Relaxed structures from a DFT study of Be on Al's site at the threading edge (a-type) dislocation in AlN (P63mc)

They can include metastable forms and reference structures, such as a clean host or a free molecule. Learned potentials proposed many of the starting structures, and made any amorphous part.

The defect in the dipole's cell (Al339BeN340, charge +1, net moment 2 μB), relaxed in r2SCAN:
680
Lattice="26.4386 0 -0.0002 1.6211 26.9622 -0.0001 0 0 9.9566" pbc="T T T"
Al 23.698 13.54 0.009
Al 20.737 13.607 0.002
Al 26.632 13.718 0
Al 22.241 16.192 0.013
Al 25.123 16.312 0.017
Al 19.406 16.539 0
Al 21.183 19.218 0.041
Al 26.239 19.281 0.02
Be 23.655 18.476 0.187
N 8.997 9.065 1.818
N 23.603 18.908 1.778
N 19.982 22.029 1.759
N 18.891 0.203 1.892
N 22.159 0.155 1.895
N 25.45 0.235 1.897
N 2.34 0.403 1.895
N 15.576 0.378 1.889
N 5.668 0.58 1.895
N 12.256 0.574 1.892
N 8.964 0.662 1.895
N 20.549 2.826 1.891
N 23.783 2.825 1.893
N 0.613 2.916 1.895
N 17.302 2.916 1.892
N 3.931 3.084 1.896
N 14.002 3.092 1.893
N 7.294 3.296 1.897
N 10.647 3.306 1.896
N 18.995 5.53 1.891
N 22.175 5.479 1.89
N 25.363 5.51 1.892
N 2.148 5.627 1.896
N 15.789 5.659 1.894
N 5.442 5.844 1.903
N 12.506 5.879 1.902
N 8.988 6.25 1.929
N 20.66 8.193 1.885
N 23.725 8.173 1.886
N 17.621 8.308 1.883
N 26.781 8.256 1.885
N 3.345 8.442 1.881
N 14.64 8.5 1.878
N 6.225 8.733 1.856
N 11.774 8.776 1.853
N 22.204 10.876 1.882
N 25.192 10.915 1.882
N 19.228 10.979 1.88
N 1.702 11.097 1.882
N 16.298 11.186 1.88
N 4.604 11.357 1.873
N 13.393 11.409 1.869
N 7.498 11.618 1.856
N 10.494 11.635 1.854
N 20.743 13.625 1.879
N 23.693 13.563 1.882
N 26.613 13.745 1.885
N 17.85 13.88 1.884
N 3.073 14.01 1.882
N 14.928 14.078 1.875
N 6 14.232 1.872
N 8.996 14.316 1.867
N 11.995 14.26 1.868
N 22.232 16.194 1.864
N 25.109 16.352 1.892
N 19.408 16.574 1.893
N 1.537 16.667 1.89
N 16.471 16.754 1.877
N 4.48 16.873 1.881
N 13.515 16.913 1.873
N 7.48 16.982 1.875
N 10.507 16.995 1.873
N 21.059 19.311 1.939
N 26.346 19.308 1.899
N 18.106 19.407 1.863
N 2.859 19.501 1.885
N 5.899 19.624 1.881
N 15.115 19.557 1.874
N 8.98 19.676 1.879
N 12.062 19.653 1.876
N 23.988 21.758 1.888
N 27.339 22.026 1.895
N 16.902 22.14 1.874
N 4.151 22.197 1.892
N 7.361 22.301 1.887
N 10.548 22.327 1.884
N 13.724 22.272 1.88
N 22.125 24.429 1.901
N 25.465 24.499 1.905
N 18.766 24.632 1.884
N 2.378 24.697 1.897
N 15.453 24.834 1.886
N 5.684 24.864 1.893
N 8.949 24.96 1.891
N 12.192 24.951 1.888
Al 22.716 20.422 2.436
Al 18.414 21.164 2.431
Al 18.911 2.021 2.468
Al 22.165 1.97 2.47
Al 25.434 2.04 2.473
Al 2.304 2.198 2.474
Al 15.617 2.185 2.467
Al 5.641 2.384 2.473
Al 12.29 2.384 2.469
Al 8.97 2.479 2.471
Al 20.574 4.628 2.474
Al 23.775 4.625 2.475
Al 0.56 4.711 2.477
Al 17.365 4.719 2.473
Al 3.833 4.873 2.479
Al 14.106 4.889 2.474
Al 7.187 5.085 2.499
Al 10.747 5.104 2.492
Al 19.103 7.327 2.48
Al 22.187 7.274 2.48
Al 25.28 7.304 2.482
Al 1.914 7.418 2.484
Al 16.055 7.455 2.48
Al 4.916 7.611 2.484
Al 13.075 7.647 2.48
Al 7.751 7.922 2.487
Al 10.263 7.949 2.49
Al 20.688 9.981 2.483
Al 23.71 9.959 2.485
Al 26.721 10.046 2.485
Al 17.7 10.104 2.481
Al 3.24 10.238 2.48
Al 14.764 10.302 2.475
Al 6.139 10.511 2.473
Al 11.866 10.55 2.471
Al 9 10.764 2.469
Al 22.204 12.647 2.488
Al 25.2 12.688 2.489
Al 19.229 12.76 2.484
Al 1.702 12.886 2.484
Al 16.321 12.987 2.476
Al 4.605 13.145 2.477
Al 13.405 13.195 2.473
Al 7.518 13.369 2.476
Al 10.483 13.384 2.474
Al 23.71 15.31 2.503
Al 20.727 15.381 2.497
Al 26.63 15.52 2.497
Al 17.868 15.68 2.478
Al 3.075 15.802 2.482
Al 14.941 15.868 2.473
Al 6.01 16.006 2.478
Al 11.989 16.033 2.473
Al 8.996 16.085 2.475
Al 22.24 17.904 2.469
Al 25.067 18.12 2.483
Al 19.512 18.387 2.471
Al 1.452 18.46 2.487
Al 16.56 18.542 2.468
Al 4.416 18.657 2.479
Al 13.559 18.697 2.469
Al 7.454 18.763 2.474
Al 10.514 18.775 2.471
Al 25.807 21.038 2.463
Al 2.59 21.272 2.47
Al 15.266 21.341 2.455
Al 5.788 21.405 2.471
Al 12.117 21.439 2.465
Al 8.96 21.461 2.469
Al 23.827 23.584 2.462
Al 20.401 23.743 2.453
Al 27.2 23.81 2.471
Al 17.046 23.927 2.452
Al 4.073 23.983 2.471
Al 7.336 24.091 2.47
Al 10.565 24.119 2.467
Al 13.789 24.064 2.462
Al 22.143 26.279 2.464
Al 25.441 26.319 2.469
Al 2.334 26.491 2.472
Al 18.816 26.45 2.456
Al 15.494 26.635 2.463
Al 5.658 26.659 2.471
Al 8.949 26.761 2.469
Al 12.211 26.754 2.466
N 7.718 7.836 4.341
N 10.293 7.852 4.341
N 9.002 10.734 4.327
N 22.244 17.857 4.327
N 18.91 2.038 4.38
N 22.164 1.986 4.382
N 25.435 2.064 4.383
N 2.305 2.227 4.384
N 15.616 2.21 4.379
N 5.647 2.411 4.388
N 12.288 2.407 4.385
N 8.971 2.501 4.387
N 20.575 4.639 4.378
N 23.774 4.639 4.379
N 0.557 4.729 4.381
N 17.369 4.731 4.379
N 3.829 4.895 4.385
N 14.112 4.906 4.382
N 7.208 5.121 4.391
N 10.738 5.131 4.39
N 19.109 7.324 4.372
N 22.187 7.275 4.374
N 25.276 7.306 4.373
N 1.9 7.413 4.371
N 16.072 7.443 4.368
N 4.886 7.588 4.363
N 13.109 7.619 4.361
N 20.685 9.973 4.371
N 23.711 9.954 4.372
N 26.725 10.036 4.371
N 17.695 10.088 4.369
N 3.244 10.222 4.368
N 14.761 10.28 4.365
N 6.144 10.484 4.355
N 11.864 10.52 4.352
N 22.202 12.637 4.372
N 19.216 12.742 4.369
N 25.209 12.677 4.372
N 1.712 12.873 4.373
N 16.31 12.965 4.368
N 4.618 13.126 4.366
N 13.394 13.176 4.361
N 7.527 13.35 4.352
N 10.477 13.366 4.35
N 23.713 15.296 4.377
N 20.717 15.359 4.375
N 26.628 15.516 4.381
N 17.859 15.655 4.369
N 3.08 15.786 4.373
N 14.936 15.854 4.365
N 6.015 15.993 4.365
N 11.984 16.021 4.36
N 8.997 16.075 4.36
N 25.04 18.121 4.36
N 19.505 18.34 4.361
N 1.432 18.445 4.384
N 16.574 18.538 4.368
N 4.407 18.651 4.376
N 13.564 18.692 4.367
N 7.45 18.761 4.37
N 10.515 18.773 4.367
N 22.587 20.547 4.369
N 25.757 21.051 4.406
N 18.477 21.181 4.359
N 2.57 21.281 4.39
N 15.288 21.347 4.37
N 5.781 21.416 4.381
N 12.125 21.446 4.373
N 8.961 21.47 4.375
N 23.818 23.606 4.389
N 20.391 23.736 4.365
N 27.193 23.832 4.389
N 17.058 23.946 4.372
N 4.07 24.005 4.385
N 7.337 24.11 4.381
N 10.568 24.135 4.377
N 13.795 24.079 4.375
N 22.136 26.289 4.383
N 25.44 26.343 4.386
N 2.335 26.52 4.385
N 18.814 26.478 4.371
N 5.661 26.687 4.385
N 15.495 26.659 4.378
N 8.953 26.784 4.383
N 12.212 26.774 4.38
Al 10.645 3.332 4.949
Al 5.431 5.854 4.939
Al 12.519 5.887 4.934
Al 8.99 6.308 4.859
Al 8.999 9.005 4.939
Al 21.086 19.126 4.922
Al 18.889 0.241 4.955
Al 22.164 0.186 4.958
Al 25.458 0.27 4.96
Al 2.346 0.436 4.961
Al 15.564 0.42 4.955
Al 5.671 0.607 4.959
Al 12.25 0.601 4.955
Al 8.963 0.684 4.956
Al 20.55 2.85 4.959
Al 23.787 2.849 4.96
Al 0.617 2.944 4.96
Al 17.3 2.943 4.956
Al 3.932 3.113 4.958
Al 13.998 3.121 4.953
Al 7.295 3.325 4.95
Al 18.999 5.54 4.959
Al 22.177 5.49 4.962
Al 25.361 5.523 4.961
Al 2.141 5.641 4.957
Al 15.798 5.669 4.953
Al 20.66 8.189 4.967
Al 23.725 8.171 4.968
Al 17.623 8.298 4.965
Al 26.78 8.251 4.968
Al 3.341 8.429 4.966
Al 14.646 8.48 4.962
Al 6.23 8.699 4.955
Al 11.769 8.737 4.953
Al 22.203 10.862 4.975
Al 25.2 10.901 4.975
Al 19.218 10.959 4.971
Al 1.714 11.08 4.971
Al 16.286 11.16 4.965
Al 4.619 11.333 4.965
Al 13.38 11.383 4.961
Al 7.512 11.588 4.96
Al 10.484 11.604 4.958
Al 23.699 13.542 4.984
Al 20.732 13.596 4.98
Al 26.626 13.729 4.978
Al 17.831 13.846 4.967
Al 3.092 13.987 4.971
Al 14.912 14.053 4.964
Al 6.015 14.21 4.966
Al 11.981 14.239 4.962
Al 8.997 14.299 4.961
Al 22.233 16.177 4.998
Al 25.104 16.356 4.986
Al 19.389 16.52 4.968
Al 1.549 16.644 4.979
Al 16.461 16.731 4.966
Al 4.487 16.856 4.972
Al 13.505 16.897 4.964
Al 7.483 16.972 4.966
Al 10.503 16.984 4.963
Al 23.549 18.961 4.969
Al 26.311 19.286 4.979
Al 18.126 19.387 4.972
Al 2.843 19.492 4.977
Al 15.117 19.549 4.963
Al 5.894 19.622 4.97
Al 8.978 19.676 4.965
Al 12.061 19.65 4.963
Al 23.979 21.796 4.987
Al 27.331 22.045 4.976
Al 4.148 22.213 4.968
Al 16.896 22.16 4.96
Al 7.361 22.314 4.964
Al 10.547 22.338 4.961
Al 13.724 22.282 4.959
Al 22.144 24.473 4.959
Al 25.477 24.539 4.962
Al 2.383 24.729 4.965
Al 18.732 24.705 4.954
Al 5.687 24.889 4.963
Al 15.442 24.862 4.955
Al 8.949 24.98 4.96
Al 12.189 24.971 4.957
Al 19.959 22.088 5.059
N 6.225 8.734 6.834
N 11.774 8.776 6.831
N 8.997 9.065 6.796
N 13.393 11.41 6.848
N 7.497 11.619 6.835
N 10.494 11.635 6.833
N 5.998 14.233 6.85
N 8.995 14.317 6.845
N 11.995 14.261 6.846
N 21.094 19.203 6.82
N 18.888 0.209 6.87
N 22.159 0.159 6.873
N 25.451 0.237 6.875
N 2.34 0.402 6.874
N 15.576 0.38 6.868
N 5.667 0.579 6.874
N 12.257 0.573 6.87
N 8.964 0.661 6.873
N 20.548 2.828 6.869
N 23.784 2.827 6.871
N 0.614 2.917 6.873
N 17.301 2.918 6.87
N 3.931 3.083 6.874
N 14.002 3.092 6.871
N 7.294 3.296 6.876
N 10.647 3.305 6.875
N 18.995 5.53 6.869
N 22.175 5.479 6.868
N 25.363 5.51 6.87
N 2.148 5.628 6.875
N 15.789 5.659 6.873
N 5.442 5.844 6.881
N 12.506 5.879 6.88
N 8.988 6.25 6.907
N 20.66 8.194 6.863
N 23.725 8.174 6.864
N 17.621 8.309 6.862
N 26.781 8.258 6.864
N 3.344 8.444 6.859
N 14.64 8.5 6.856
N 22.204 10.876 6.86
N 25.191 10.917 6.861
N 19.229 10.979 6.86
N 1.7 11.101 6.86
N 16.297 11.184 6.858
N 4.603 11.359 6.852
N 20.748 13.626 6.858
N 23.69 13.567 6.858
N 26.604 13.755 6.862
N 17.849 13.875 6.861
N 3.069 14.014 6.861
N 14.93 14.079 6.854
N 22.239 16.233 6.864
N 25.083 16.39 6.865
N 19.401 16.55 6.863
N 1.525 16.672 6.868
N 16.476 16.756 6.856
N 4.472 16.874 6.858
N 13.517 16.915 6.852
N 7.477 16.983 6.853
N 10.507 16.995 6.851
N 23.511 19.091 6.856
N 26.252 19.305 6.872
N 18.157 19.405 6.852
N 2.821 19.499 6.866
N 5.887 19.622 6.862
N 15.133 19.558 6.853
N 8.978 19.675 6.858
N 12.067 19.652 6.856
N 23.919 21.799 6.91
N 20.196 21.927 6.852
N 27.312 22.015 6.884
N 16.941 22.131 6.856
N 4.143 22.192 6.872
N 7.359 22.299 6.867
N 10.55 22.326 6.863
N 13.736 22.268 6.861
N 22.127 24.45 6.872
N 25.464 24.508 6.88
N 18.768 24.64 6.859
N 2.374 24.693 6.875
N 15.457 24.83 6.864
N 5.682 24.861 6.872
N 12.194 24.949 6.867
N 8.949 24.958 6.869
Al 18.909 2.024 7.447
Al 22.165 1.972 7.449
Al 15.617 2.186 7.447
Al 12.291 2.383 7.448
Al 8.97 2.478 7.449
Al 11.866 10.55 7.449
Al 9 10.764 7.448
Al 13.568 18.698 7.448
Al 10.515 18.776 7.45
Al 22.285 20.693 7.424
Al 18.501 21.176 7.439
Al 15.289 21.342 7.443
Al 12.123 21.438 7.445
Al 8.961 21.46 7.448
Al 20.407 23.717 7.43
Al 17.058 23.926 7.437
Al 7.336 24.09 7.449
Al 10.566 24.118 7.447
Al 13.793 24.062 7.443
Al 22.138 26.286 7.444
Al 25.442 26.325 7.449
Al 18.817 26.446 7.444
Al 15.497 26.633 7.443
Al 5.658 26.658 7.449
Al 8.95 26.76 7.448
Al 12.212 26.753 7.445
Al 25.434 2.042 7.452
Al 2.303 2.197 7.452
Al 5.641 2.383 7.452
Al 20.574 4.629 7.453
Al 23.775 4.626 7.454
Al 0.561 4.712 7.455
Al 17.364 4.72 7.452
Al 3.833 4.873 7.457
Al 14.106 4.889 7.453
Al 7.187 5.085 7.478
Al 10.747 5.104 7.471
Al 19.103 7.327 7.458
Al 22.187 7.274 7.459
Al 25.281 7.304 7.46
Al 1.913 7.419 7.462
Al 16.055 7.455 7.458
Al 4.916 7.612 7.462
Al 13.075 7.647 7.459
Al 7.751 7.923 7.465
Al 10.262 7.95 7.468
Al 20.689 9.981 7.462
Al 23.71 9.959 7.463
Al 26.72 10.047 7.463
Al 17.7 10.105 7.459
Al 3.238 10.241 7.458
Al 14.764 10.301 7.454
Al 6.138 10.512 7.451
Al 22.205 12.646 7.468
Al 25.198 12.69 7.468
Al 19.231 12.761 7.463
Al 1.696 12.892 7.461
Al 16.321 12.984 7.455
Al 4.602 13.148 7.456
Al 13.405 13.197 7.451
Al 7.517 13.37 7.454
Al 10.482 13.385 7.452
Al 23.708 15.309 7.479
Al 20.732 15.382 7.471
Al 26.613 15.533 7.466
Al 17.866 15.669 7.461
Al 3.066 15.806 7.463
Al 14.944 15.871 7.452
Al 6.004 16.008 7.456
Al 11.99 16.035 7.452
Al 8.995 16.086 7.453
Al 24.993 18.122 7.536
Al 19.521 18.326 7.478
Al 1.407 18.457 7.475
Al 16.58 18.544 7.451
Al 4.396 18.657 7.458
Al 7.447 18.763 7.453
Al 25.733 21.055 7.459
Al 2.574 21.274 7.454
Al 5.783 21.405 7.451
Al 23.816 23.617 7.453
Al 27.192 23.808 7.451
Al 4.07 23.98 7.451
Al 2.333 26.489 7.451
Al 22.266 17.91 7.566
N 1.9 7.412 9.349
N 16.072 7.444 9.347
N 4.886 7.588 9.341
N 13.11 7.619 9.339
N 7.719 7.836 9.319
N 10.293 7.852 9.319
N 20.685 9.974 9.349
N 26.726 10.035 9.349
N 17.696 10.09 9.347
N 3.246 10.22 9.346
N 14.762 10.281 9.344
N 6.144 10.485 9.333
N 11.865 10.521 9.33
N 9.003 10.735 9.305
N 19.221 12.748 9.348
N 1.716 12.867 9.349
N 16.314 12.968 9.347
N 4.617 13.127 9.344
N 13.396 13.177 9.339
N 7.527 13.351 9.33
N 10.478 13.366 9.328
N 23.713 15.29 9.349
N 20.727 15.377 9.344
N 26.641 15.498 9.348
N 14.943 15.856 9.343
N 6.013 15.995 9.343
N 11.987 16.023 9.339
N 8.997 16.076 9.338
N 16.601 18.539 9.343
N 13.576 18.693 9.344
N 7.448 18.761 9.348
N 10.517 18.774 9.345
N 18.526 21.182 9.336
N 20.405 23.75 9.34
N 18.908 2.037 9.359
N 22.165 1.988 9.36
N 25.435 2.063 9.361
N 2.305 2.226 9.362
N 15.617 2.205 9.359
N 5.647 2.411 9.366
N 12.289 2.406 9.363
N 8.972 2.5 9.365
N 20.575 4.639 9.357
N 23.774 4.639 9.357
N 0.557 4.729 9.359
N 17.369 4.731 9.357
N 3.829 4.895 9.363
N 14.113 4.905 9.361
N 7.208 5.121 9.37
N 10.739 5.131 9.368
N 19.109 7.324 9.35
N 22.187 7.275 9.352
N 25.276 7.306 9.352
N 23.711 9.954 9.351
N 22.201 12.638 9.351
N 25.209 12.675 9.351
N 17.874 15.663 9.352
N 3.076 15.79 9.352
N 22.33 17.936 9.393
N 25.007 18.07 9.381
N 19.584 18.353 9.358
N 1.395 18.455 9.359
N 4.394 18.652 9.352
N 21.947 20.924 9.351
N 25.703 21.049 9.379
N 2.558 21.282 9.368
N 15.307 21.348 9.35
N 5.777 21.415 9.359
N 12.13 21.446 9.351
N 8.961 21.47 9.353
N 23.808 23.616 9.381
N 27.186 23.83 9.367
N 17.067 23.943 9.351
N 4.068 24.004 9.363
N 7.337 24.109 9.359
N 10.569 24.134 9.356
N 13.799 24.077 9.354
N 22.139 26.298 9.365
N 25.44 26.342 9.366
N 2.333 26.518 9.363
N 18.816 26.461 9.358
N 5.661 26.686 9.363
N 15.497 26.654 9.357
N 8.953 26.783 9.361
N 12.213 26.773 9.359
Al 8.99 6.308 9.837
Al 20.29 21.927 9.814
Al 18.886 0.236 9.931
Al 22.164 0.187 9.936
Al 25.457 0.268 9.939
Al 2.345 0.435 9.939
Al 15.57 0.409 9.93
Al 5.671 0.606 9.937
Al 12.252 0.598 9.932
Al 8.963 0.683 9.934
Al 20.549 2.848 9.936
Al 23.787 2.85 9.938
Al 0.617 2.944 9.938
Al 17.299 2.941 9.934
Al 3.932 3.112 9.936
Al 14 3.118 9.931
Al 7.295 3.325 9.929
Al 10.645 3.331 9.927
Al 18.999 5.54 9.937
Al 22.176 5.49 9.94
Al 25.362 5.523 9.939
Al 2.141 5.64 9.935
Al 15.799 5.669 9.931
Al 5.431 5.854 9.918
Al 12.519 5.886 9.913
Al 20.66 8.189 9.945
Al 23.725 8.171 9.947
Al 17.624 8.299 9.943
Al 26.781 8.251 9.946
Al 3.341 8.428 9.944
Al 14.647 8.481 9.94
Al 6.23 8.7 9.933
Al 11.769 8.737 9.931
Al 9 9.005 9.917
Al 19.22 10.963 9.949
Al 1.716 11.077 9.949
Al 16.287 11.162 9.943
Al 4.619 11.334 9.942
Al 13.381 11.383 9.939
Al 7.512 11.589 9.938
Al 10.484 11.605 9.937
Al 17.836 13.852 9.947
Al 3.091 13.989 9.948
Al 14.914 14.055 9.942
Al 6.015 14.212 9.944
Al 11.983 14.24 9.94
Al 8.998 14.3 9.939
Al 16.47 16.735 9.945
Al 13.509 16.898 9.942
Al 7.482 16.972 9.944
Al 10.505 16.984 9.941
Al 18.169 19.4 9.933
Al 5.888 19.621 9.947
Al 12.067 19.65 9.94
Al 15.135 19.55 9.939
Al 8.978 19.675 9.942
Al 23.907 21.781 9.933
Al 27.309 22.038 9.943
Al 16.951 22.148 9.923
Al 4.143 22.212 9.946
Al 7.36 22.313 9.942
Al 10.55 22.337 9.938
Al 13.736 22.28 9.934
Al 22.129 24.477 9.929
Al 25.471 24.534 9.943
Al 2.379 24.725 9.943
Al 18.768 24.657 9.921
Al 5.686 24.888 9.941
Al 15.452 24.855 9.931
Al 8.95 24.979 9.938
Al 12.191 24.969 9.935
Al 22.202 10.863 9.954
Al 25.2 10.9 9.954
Al 1.541 16.65 9.955
Al 4.485 16.858 9.95
Al 2.823 19.491 9.954
